Calculated properties

crystal, space group, functional, result
Ac2CoMnO6, Fm-3m, r2SCAN+U, magnitude of the Co spin magnetic moment with spin-orbit coupling 2.50 μB; magnitude of the Mn spin magnetic moment with spin-orbit coupling 2.78 μB; net spin moment with SOC 6.00 μB per formula unit
B3CaH3O7, #14, r2SCAN shifted to the HSE06 gap, RI (long-wavelength limit) 1.60; electronic part of the relative permittivity (εel) 2.55; index of refraction at 589 nm 1.61; birefringence in the long-wavelength limit 0.038; Δn(589 nm) 0.039; constringence 88